Calculated properties

Task: estimate the RPBE result for zirconium grain-boundary diffusion along the CSL Σ5 (210)[001] symmetric tilt boundary in face-centred cubic rhodium (remark: the same calculation in r2SCAN missed its lab check).
Answer: migration energy of the Zr–vacancy pair on Rh sites along [001] 1.90 eV, migration energy of the Zr–vacancy pair on Rh sites along [1-20] 2.20 eV, E_m(Zr_i) along [001], interstitial or interstitialcy 1.63 eV and E_m(Zr_i) along [1-20], interstitial or interstitialcy 1.98 eV

Q: What does r²SCAN give for Zr transport along the coincidence interface of Rh(111) with SiO2(0001) (α-quartz, O-terminated) (13:4 lattice match, 13.9° rotation, strains of -1.5% and -1.5% in SiO2) (remark: this method missed its lab check; an idealized interface; metastable, as the host can rebuild around the defect)?
A: The migration energy of the Zr–vacancy pair on Rh sites along [-101] is 2.13 eV, the migration energy of the Zr–vacancy pair on Rh sites along [1-21] is 2.13 eV, the E_m(Zr_i) along [-101], interstitial or interstitialcy is 2.01 eV and the E_m(Zr_i) along [1-21], interstitial or interstitialcy is 2.01 eV.